Calculated properties

According to r2SCAN+rVV10, the reaction Si3H8(g) → SiH(SiH3)2* + H* (dissociative adsorption; SiH(SiH3)2 goes to the Sn atom and H to the Ge atom) at neighbouring atoms of two dimers in one row (bare Ge and bare Sn) on unpassivated, adsorbate-free Ge(001) surface, 2×1 (2.56 nm² surface cell) (remark: a state with two lone dangling bonds may have a lower, spin-polarized form) has a d_Si-Sn (new bond, final state) of 2.58 Å and a d_H-Ge (new bond, final state) of 1.55 Å.